Computed values

With r2SCAN+U+rVV10, we obtain for Rb2WI2Br4 (space group I4/mmm) a volume of 35.1 Å³ per atom.
Calculations on orthorhombic CoFeO4V (space group Imma) with r²SCAN yield an energy of formation of -1.91 eV per atom.
With r2SCAN+U, we obtain for monoclinic Co3O6Sr (space group Cm) a density of 4.99 g/cm³ and an energy above competing phases of 11 meV/atom.
With r²SCAN, we obtain for cubic Be4MoV (space group F-43m) an energy of formation of -0.29 eV per atom.
With PET-OMATPES, in a cluster expansion on structures that the potential relaxed and DFT didn't, we obtain for trigonal C2CoLiO6 (space group P-31c) (pair: Co Li) (remark: or higher) a disordering temperature by a learned potential's cluster expansion of 4000 K and a temperature of full disorder by a learned potential's cluster expansion of 4000 K.
With r²SCAN, we obtain for Ba2Zn2GaGe (space group P-6m2) a largest atomic moment of 0.05 μB, a magnetisation of 0.01 T, a size of the spin polarisation at Fermi level of 28 % and a lead of parallel spins over the best other order of 7 meV per magnetic atom.
Calculations on tetragonal GaInLi2Te4 (space group I-42m) with HSEsol yield a volume of 30.2 Å³ per atom.
Calculations on orthorhombic Bi2Mn3Se6 (space group C222) with r2SCAN+rVV10 yield a density of 5.90 g/cm³, an energy above competing phases of 103 meV/atom and a cohesive energy of 3.48 eV/atom.
With r²SCAN, we obtain for hexagonal Bi2Lu3PtTm3 (space group P-62m) (remark: 4f moments left out) a largest atomic moment of 0.28 μB, a magnetisation of 0.18 T, a size of the spin polarisation at Fermi level of 13 % and a lead of parallel spins over the best other order of 19.7 meV per magnetic atom.
With r²SCAN, we obtain for tetragonal BeNi4V (space group P4/nmm) a net moment of 0.00 μB per atom.
With r²SCAN, we obtain for hexagonal AsMnNi (space group P63mc) a density of 7.38 g/cm³, an energy above competing phases of 61 meV/atom, a cohesive energy of 3.94 eV/atom and a states at Fermi level of 0.35 per eV per atom.
With r²SCAN, we obtain for RbF3 (space group R-3m) an energy of formation of -1.56 eV per atom.
Calculations on double perovskite Ca2CrO6Re with r2SCAN+rVV10 yield a net moment of 0.10 μB per atom.
With r²SCAN, we obtain for trigonal Au7NaRb2 (space group P3m1) a density of 10.10 g/cm³, an energy above competing phases of 66 meV/atom, a cohesive energy of 2.91 eV/atom and a states at Fermi level of 0.26 per eV per atom.
Calculations on Li2MnCl4 (space group Imma) with r2SCAN+U yield a volume of 20.6 Å³ per atom.
With r2SCAN+rVV10, we obtain for rhombohedral BrFV (space group R-3m) a volume of 17.8 Å³ per atom.
With r²SCAN, we obtain for cubic IK2LaO6 (space group Fm-3m) an energy of formation of -1.89 eV per atom.
With HSE, we obtain for orthorhombic CsSbSn (space group Imm2) a calculated band gap of 1.19 eV.
Calculations on BeSO4·4H2O (space group I-4c2) with r2SCAN+rVV10 yield a calculated least direct gap of 6.20 eV.
With r2SCAN+U+rVV10, we obtain for monoclinic Cl7CoMgW (space group C2/m) an energy of formation of -1.38 eV per atom.
With r²SCAN, we obtain for RhSn4 (space group Pmma) a density of 7.88 g/cm³, an energy above competing phases of 73 meV/atom, a cohesive energy of 3.87 eV/atom and a states at Fermi level of 0.50 per eV per atom.
With r²SCAN, we obtain for rhombohedral F6MnNi (space group R-3) a lead of parallel spins with both orders on one structure of 4.4 meV per magnetic atom, a change of the lead of parallel spins for each 1% more volume of 1.34 meV per magnetic atom, an excess volume of parallel spins over the opposed order of 1.26 %, a size of the moments with parallel spins over that in the opposed order of 1.01, a size of the change in the lead of parallel spins for 1% more volume of 1.34 meV per magnetic atom and a size of the change of volume that would bring the two orders level of 0.7 %.
Experiment gives Li2O (Fm-3m) a density of 2.02 g/cm³ and a cohesive energy of 1168 kJ/mol (atomization energy of the solid, per formula unit). Calculations on hexagonal Li2O (space group P63mc) with GGA-PBE yield a density of 1.99 g/cm³, an energy above competing phases of 40 meV/atom and a cohesive energy of 3.91 eV/atom.
Calculations on Na3Nb3O6(BO3)2 (space group Cc) with G0W0 from r2SCAN yield a calculated excess of the least direct gap over the band gap by G0W0, before the exciton of 0.03 eV.